Calculations on the (010) surface plane of KAuSe (Cmcm, orthorhombic) (slab thickness = 8.1 Å) with DFT-HSE06 yield an average distance from each atom to its closest neighbor of 2.727 angstrom, an extent of the slab's atomic coordinates along the surface normal of 7.744 angstrom and a minimum distance between any two atoms of 2.422 angstrom.
Calculations on the (110) surface of Pd4Te (P-421c) (7.6 Å film) with DFT-r2SCAN yield an average distance from each atom to its closest neighbor of 2.588 angstrom, an extent of the slab's atomic coordinates along the surface normal of 6.465 angstrom and a minimum distance between any two atoms of 2.536 angstrom.
Calculations on a (10-10)-oriented slab of MgIr2Sn2 (approximately 12 Å thick, indexed in the ordered unit cell, with Pt on the outermost Ir sites) with DFT-PBEsol yield an average distance from each atom to its closest neighbor of 2.654 angstrom, a separation of the outermost nuclei along the surface normal of 10.35 angstrom and a shortest interatomic distance between a substituted site and the remainder of the film of 2.598 angstrom.
Calculations on a (001)-oriented slab of ScIrAl2 (approximately 14 Å thick, indexed in the ordered unit cell, with Ga on the outermost Al sites) with DFT-PBEsol yield an average distance from each atom to its closest neighbor of 2.546 angstrom, a separation of the outermost nuclei along the surface normal of 13.09 angstrom and a shortest interatomic distance between a substituted site and the remainder of the film of 2.468 angstrom.